Bi4TeSO12 [C222] by MACE-MPA-0+D3(BJ) (machine-learned potential) (remark: doubtful: the cell and its end members may not have kept one structure) => enthalpy of mixing ΔH_mix from the Ccce end members Bi2TeO6 and Bi2SO6 21.70 meV/atom